Computed values

Q: What does HSE06 on r2SCAN+rVV10 geometries give for antipolar Pbca-HfO2 with 6.25% of the host cations replaced by silicon and 6.25% by cerium (zero pressure, one Hf28Si2Ce2O64 SQS) (remark: not checked against measurements)?
A: The calculated band gap (counting any defect levels) is 3.80 eV.

Task: estimate the HSE06 on r2SCAN+rVV10 geometries result for polar orthorhombic (Pca21) ZrO2 with Sc on 6.25% of the cation sites and H on 3.12% of the anion sites (stress-free, one quasi-random Zr30Sc2O62H2 cell, uniform polarization reversal with oxygen crossing the cation planes, through Pbcm).
Answer: calculated band gap (at the transition state) 5.56 eV

Q: What does HSE06 on r2SCAN+rVV10 geometries give for polar orthorhombic (Pca21) HfO2 with Ba on 6.25% of the cation sites and Ta on 12.5% of the cation sites (stress-free, one quasi-random Hf26Ta4Ba2O64 cell) (remark: not checked against measurements)?
A: The calculated band gap (counting any defect levels) is 4.51 eV.

Task: estimate the HSE06 on r2SCAN+rVV10 geometries result for wurtzite AlN co-doped with Zn (4.17% of cation sites) and Sn (4.17% of cation sites) (zero pressure, single Al44Zn2Sn2N48 SQS realization, lowest switching path found with all atoms free to move independently, 48 f.u.).
Answer: calculated band gap (at the transition state) 4.38 eV

Task: estimate the HSE06 on r2SCAN+rVV10 geometries result for polar orthorhombic (Pca21) Hf0.25Zr0.75O2 with Mg on 3.12% of the cation sites and compensating vacancies on 1.56% of the O sites (stress-free, one quasi-random Zr24Hf7MgO63 cell, uniform polarization reversal with oxygen crossing the cation planes, through Pbcm).
Answer: calculated band gap (at the transition state) 4.89 eV

Q: What does HSE06 on r2SCAN+rVV10 geometries give for Pca2₁ Hf0.5Zr0.5O2 with 6.25% Y on cation sites and 3.12% H on anion sites (zero stress, single Hf15Zr15Y2O62H2 SQS, homogeneous polarization switching via Pbcm, O ions crossing the cation planes)?
A: The calculated band gap (at the transition state) is 5.76 eV.

Q: What does HSE06 on r2SCAN+rVV10 geometries give for Al/P co-doped orthorhombic Pbcn HfO2 with 9.38% Al and 9.38% P on the cation sites (zero pressure, one Hf26Al3P3O64 SQS) (remark: not checked against measurements)?
A: The calculated band gap (counting any defect levels) is 5.57 eV.

Q: What does HSE06 on r2SCAN+rVV10 geometries give for antipolar orthorhombic (Pbca) Hf0.5Zr0.5O2 with S on 6.25% of the anion sites (zero pressure, one Hf16Zr16O60S4 SQS) (remark: not checked against measurements)?
A: The calculated band gap (counting any defect levels) is 3.56 eV.

Task: estimate the HSE06 on r2SCAN+rVV10 geometries result for orthorhombic antipolar ZrO2 (space group No. 61, Pbca) containing gallium on 12.5% of its cation sites and charge-balancing oxygen vacancies on 3.12% of its O sites (Zr28Ga4O62 SQS supercell, one configuration, matched to the polar phase's (111) plane at -2% biaxial strain, own lowest-energy orientation) (remark: not checked against measurements).
Answer: calculated band gap (counting any defect levels) 5.28 eV

Q: What does HSE06 on r2SCAN+rVV10 geometries give for the SWSe/SeWS bilayer of Janus WSSe in the AbA BcB configuration (in-plane lattice strained +4% along both axes, site letters run upward, cations lowercase and anions uppercase) (remark: not checked against measurements)?
A: The calculated band gap is 1.09 eV.

Task: estimate the HSE06 on r2SCAN+rVV10 geometries result for polar orthorhombic (Pca21) HfO2 with Mg on 3.12% of the cation sites and Nb on 6.25% of the cation sites (fully relaxed at zero stress, one Hf29Nb2MgO64 special quasirandom structure, uniform switching path that exchanges the polar and spacer layers) (remark: another path to the same state is lower).
Answer: calculated band gap (at the transition state) 5.03 eV

Q: What does HSE06 on r2SCAN+rVV10 geometries give for an antiparallel bilayer of H-WTe2 on HfS2 in AbC AcA stacking (site order bottom to top, uppercase = anion, coherently strained layers) (remark: not checked against measurements; rough, as the gap is nearly or fully closed)?
A: The calculated band gap is 0.09 eV.